First-principles data

Calculations on Ac3AlSe6 (space group Cmc21) with r2SCAN+rVV10 yield a density ρ of 6.18 g/cm³, an energy relative to competing phases of 29 meV atom⁻¹ and an atomization energy per atom of 5.19 eV/atom.
Calculations on Cu₂InGaTe₄(100) surface (space group I4̄, No. 82) with r²SCAN yield a specific surface energy of 0.57 J m⁻².
Calculations on CuBe₂GaTe₄ (space group I4̄, No. 82) with r²SCAN yield a heat of formation of -0.39 eV/atom.
Calculations on neutral V_Sn in BaRhSn (space group P4/nmm, No. 129) with r²SCAN yield a vacancy-induced change in total magnetic moment of -2.17 μB.
With a search for surface states (r2SCAN+rVV10), we obtain for CuAu-ordered GaAlAs2 (space group P-4m2) (remark: may differ on a face or cut of like energy) a calculated surface Eg with a semi-local functional of 1.20 eV.
Calculations on BaZn(BO₃)F (space group P6̄, No. 174) with r²SCAN yield a band gap temperature coefficient near 300 K at fixed lattice (r2SCAN phonons) of -1.332 meV/K.
Calculations on Bi_S in CuBe₂GaS₄ (space group I4̄2m, No. 121) with the study of a defect (r2SCAN, against HSE06's band edges) yield a defect formation enthalpy at mid-gap EF under the growth conditions most favourable to the defect of 2.99 eV.
With r²SCAN, we obtain for Bᵢ in HfGe (space group Pnma, No. 62) an E_bind (single B interstitial) of -1.78 eV, a relaxation volume of one B interstitial of 9.8 Å³ and a difference in total cell magnetic moment (with minus without one interstitial B atom) of 0.00 μB.
With r²SCAN, we obtain for NbRuP (space group Pnma, No. 62) a K0 of 267 GPa.
Calculations on Zn₃TeS₂ (space group Cc, No. 9) with evGW0 from r2SCAN yield a lowest direct quasiparticle bandgap at the evGW₀ level of 3.11 eV.
Calculations on Cu₂GaTe₃ (space group Imm2, No. 44) with r²SCAN yield a K0 of 57 GPa.
With r²SCAN, we obtain for the (101) surface of lithium zinc arsenide (LiZnAs) (space group P4/nmm, No. 129) a specific surface energy of 0.44 J m⁻².
With r²SCAN, we obtain for AgZn₁₈W₁₇N₃₆ (space group P6̄m2, No. 187) a volume of 9.9 Å³ per atom.
Calculations on Rh₂Zn₃Sn₂(101̄1) surface (space group P6₃/mmc, No. 194) with r²SCAN yield a specific surface energy of 1.18 J m⁻².
Calculations on Ba₂ZnTeO₆ (space group Fm3̄m, No. 225) with G₀W₀@r2SCAN (with r2SCAN's spin-orbit coupling added) yield a calculated lowest direct energy gap at the G0W0 level including spin–orbit interaction of 3.17 eV and a lowest direct bandgap relative to the fundamental bandgap (one-shot GW with spin-orbit interaction) of 0.00 eV.
With r²SCAN, we obtain for NbSiAs (space group P4/nmm, No. 129) a calculated band gap of 0.00 eV. Experimentally, it has a band gap of 0 eV (PbFCl type, a metal, no gap).